formula & space group & system & method & result \\
\hline
GaInPSb & P3m1 & - & r²SCAN & density of states within about 0.2 eV of the Fermi level 0.127 states/eV per atom \\
Fe$_2$AsCl & - & free-standing 2D crystal, +1.6% uniaxial strain along the shortest lattice vector, other dimensions fixed & GGA-PBEsol & density of states within about 0.2 eV of the Fermi level 0.490 states/eV per atom; spin polarisation near the Fermi level 37.95 %; largest spin moment on one atom 2.345 μB; energy relative to the unstrained cell 0.951 meV/atom; uniaxial stress, positive in tension 0.734 N/m \\
InCu$_3$PdV$_3$ & P4mm & - & SCAN & density of states within about 0.2 eV of the Fermi level 0.731 states/eV per atom \\
NbScPSe$_2$ & R3m & keeping the ScNbPTe$_2$ lattice & optB88-vdW & density of states within about 0.2 eV of the Fermi level 0.535 states/eV per atom \\